- clean GaAs(110) surface, neutral O atom on As's site, 1.35 nm² cell: RPBE//r²SCAN+rVV10 (remark: r2SCAN+rVV10 missed its lab check; includes a rearrangement of the surface) segregation energy, 6th atomic layer → first (top) atomic layer (negative = favourable) -0.85 eV, segregation energy, 6th atomic layer → 3rd atomic layer (negative = favourable) -0.05 eV, ΔE(6→4), negative when favorable -0.09 eV
- (110) face of germanium capped with chlorine atoms, neutral Bi atom on Ge's site, 1.36 nm² cell: RPBE//r²SCAN+rVV10 (remark: r2SCAN+rVV10 missed its lab check; includes the strain of a crowded layer) segregation energy, 6th atomic layer → first (top) atomic layer (negative = favourable) -0.87 eV, ΔE_seg from layer 6 to layer 2, negative when the atom prefers layer 2 -0.64 eV, segregation energy, 6th atomic layer → 3rd atomic layer (negative = favourable) -0.21 eV, ΔE(6→4), negative when favorable -0.12 eV, sixth-to-top-layer segregation energy, site Cl evolved as ½ Cl2 (negative = favourable) -0.98 eV
- clean InAs(110) surface, neutral Sb atom on As's site, 1.57 nm² cell: r²SCAN+rVV10 (remark: this method missed its lab check) segregation energy, 6th atomic layer → first (top) atomic layer (negative = favourable) -0.33 eV, ΔE_seg from layer 6 to layer 2, negative when the atom prefers layer 2 -0.05 eV, segregation energy, 6th atomic layer → 3rd atomic layer (negative = favourable) -0.08 eV, ΔE(6→4), negative when favorable -0.01 eV